Calculated properties

According to r2SCAN, K2NaCl3 [I4/mmm, No. 139] has an enthalpy of formation of -2.16 eV atom⁻¹.
According to PBEsol, ZrLiCsBr4Cl2 [C2, No. 5] has an enthalpy of formation of -1.79 eV atom⁻¹.